Calculated properties

| Formula | Space group | Functional | Remark | Result |
|---|---|---|---|---|
| GdSc2Ge2 | I4/mmm | r2SCAN | - | largest atomic moment 7.17 μB; magnetisation 0.82 T; size of the spin polarisation at Fermi level 38 %; lead of parallel spins over the best other order 1 meV per magnetic atom |
| NiSO4·4H2O | P1 | r2SCAN+rVV10 | the magnetic order is undecided | largest atomic moment 1.70 μB; magnetisation 0.17 T; lead of parallel spins over the best other order 0.0 meV per magnetic atom |
| scheelite-type CeVO4 | - | r2SCAN | - | largest atomic moment 0.93 μB; magnetisation 0.15 T; lead of parallel spins over the best other order 0.0 meV per magnetic atom |
| CrWN2 | Amm2 | r2SCAN | - | largest atomic moment 2.84 μB; magnetisation 0.00 T; lead of parallel spins over the best other order -425 meV per magnetic atom |
| TiF2 | P42/mnm | r2SCAN+U | the magnetic order is undecided | largest atomic moment 1.40 μB; magnetisation 0.58 T |
| EuCuScTe3 | Cmcm | r2SCAN+rVV10 | - | largest atomic moment 6.90 μB; magnetisation 0.51 T; lead of parallel spins over the best other order 1 meV per magnetic atom |
| GdBi2O4Br | P4/mmm | HSE06 | - | largest atomic moment 6.90 μB; magnetisation 0.00 T; lead of parallel spins over the best other order 0.0 meV per magnetic atom |
| Mn5Co10Sn2Sb3 | C2/m | r2SCAN | - | largest atomic moment 3.50 μB; magnetisation 1.23 T; size of the spin polarisation at Fermi level 92 %; lead of parallel spins over the best other order 91 meV per magnetic atom |